bare MgO film surface, (100) orientation, reaction Si2Cl6 → SiCl3* + SiCl3* (dissociative adsorption; SiCl3 = trichlorosilyl), A = 1.41 nm² per surface cell by r2SCAN+rVV10 (remark: that state lies past the path's highest saddle) -> zero-point vibrational energy (ZPVE) correction to the adsorption energy of the reactant before it reacts 0.02 eV